Calculated properties

Calculations on an O atom (bonded to 2 Ga and 2 Zn; to 1 In, 2 Ga and 1 Zn without the defect; 3.28 Å from the defect) at interstitial H (charge -1; as H on metal; nearest metals In at 1.8 Å, Ga at 2.7 Å, Zn at 2.8 Å, Ga at 3.1 Å and In at 3.3 Å) in amorphous InGaZnO₄ with a low mass density of 4.75 g cm⁻³ with LAK on r²SCAN geometries (remark: such values missed their lab check; a learned potential made the glass; usually not the lowest form at this charge; the sign means little, as η is near 1) yield a ¹⁷O NMR quadrupolar coupling parameter C_Q of 3.02 MHz.